r2SCAN+D3(BJ) predicts that Ti₅NbO₁₂ in #12 has a N(E) within ~0.4 eV of EF of 0.453 states/eV per atom.

r2SCAN+SOC predicts that Pd₄Ge in #65 has a N(E) within ~0.4 eV of EF of 0.441 states/eV per atom.